Crystal; Space group; Case; Functional; Ionization potential [eV]
tetragonal InGaAl2N4(100); I-4, #82; film 6.8 angstroms in thickness; DFT-r2SCAN; 5.1